Calculated properties

F at the Σ5 symmetric tilt grain boundary with [001] tilt axis and (310) GB plane in bcc W, one impurity atom per 0.79 nm² by RPBE (remark: the same calculation in r2SCAN missed its lab check) -> segregation energy at the preferred site with respect to the substitutional position in bulk W (negative = exothermic) -2.57 eV
fluorine at the coincidence-lattice interface of tungsten (110) with the nitrogen-terminated (111) face of TiN, substitutional on W (1.4 Å from the interface plane, one solute per 0.99 nm²), 14:13 commensurate cells, misorientation 0.8°, TiN strains 0.8% and -2.2% by r²SCAN (remark: not checked against measurements; an idealized interface, with no sites tried inside the TiN) -> segregation energy relative to a substitutional site in bulk W (negative = favorable segregation) -3.49 eV